* orthorhombic intermetallic Nb$_{2}$Zn$_{3}$Al$_{3}$ (Pmmm, orthorhombic): GGA-PBEsol net spin moment 0.00 μB per atom
* Mg2RuH4 (Cmcm): r²SCAN net spin moment 0.00 μB per atom
* BaCa2Bi3 (P4/mmm): rev-vdW-DF2 net spin moment 0.00 μB per atom
* orthorhombic Ta$_{2}$O$_{5}$ (tantalum oxide) (Pmmn, orthorhombic): HSE net spin moment 0.00 μB per atom
* trigonal intermetallic Pd$_{5}$CuHg$_{3}$ (P-31m, trigonal): r²SCAN net spin moment 0.00 μB per atom
* monoclinic Sr$_{3}$UO$_{6}$ (strontium uranium oxide) (P2$_{1}$/c, monoclinic): r²SCAN net spin moment 0.00 μB per atom
* cubic intermetallic AuCd$_{2}$Zn (Fm-3m, cubic): r²SCAN net spin moment 0.00 μB per atom
* tetragonal Ga$_{2}$Cd$_{3}$Si$_{2}$P$_{4}$S$_{4}$ (P-4, tetragonal): r²SCAN net spin moment 0.00 μB per atom
* monoclinic AgCuAsP$_{3}$ (P2$_{1}$/c, monoclinic): r²SCAN+rVV10 net spin moment 0.00 μB per atom
* ZnGaAlSiAs4 (I-4): HSEsol net spin moment 0.00 μB per atom
* orthorhombic La$_{2}$AuGe$_{3}$ (lanthanum gold germanide) (Imm2, orthorhombic): r²SCAN net spin moment 0.00 μB per atom
* orthorhombic VBiTeO$_{6}$ (P2$_{1}$2$_{1}$2, orthorhombic): r²SCAN net spin moment 0.00 μB per atom
* trigonal Y$_{4}$BiTe$_{4}$ (yttrium bismuth telluride) (P-3m1, trigonal): r²SCAN+rVV10 net spin moment 0.00 μB per atom
* monoclinic LuBiCl$_{6}$ (lutetium bismuth chloride) (C2, monoclinic): r²SCAN net spin moment 0.00 μB per atom
* trigonal GaInZn$_{2}$Li$_{2}$P$_{4}$ (P3m1, trigonal): HSE net spin moment 0.00 μB per atom
* trigonal Cu$_{7}$S$_{3}$Cl$_{4}$ (P3m1, trigonal): r²SCAN net spin moment 0.00 μB per atom
* BaNi3O6 (C2/m): r²SCAN net spin moment 0.00 μB per atom
* trigonal Ga$_{2}$Mn$_{6}$BaK$_{3}$As$_{8}$ (P-3m1, trigonal): r²SCAN net spin moment 0.00 μB per atom
* tetragonal Zn$_{2}$GeSiAs$_{4}$ (I-4, tetragonal): r²SCAN net spin moment 0.00 μB per atom
* GaSiCN (Pmm2): r²SCAN net spin moment 0.00 μB per atom
* orthorhombic BeNaB$_{3}$O$_{6}$ (Pna2$_{1}$, orthorhombic): r²SCAN net spin moment 0.00 μB per atom
* Li4Zn2GaAl (P-4m2): r²SCAN net spin moment 0.00 μB per atom
* cubic intermetallic Sc$_{2}$TcAg (Fm-3m, cubic): r²SCAN net spin moment 0.00 μB per atom
* monoclinic Mg$_{3}$SiB$_{2}$O$_{12}$C$_{2}$ (C2, monoclinic): r²SCAN+rVV10 net spin moment 0.00 μB per atom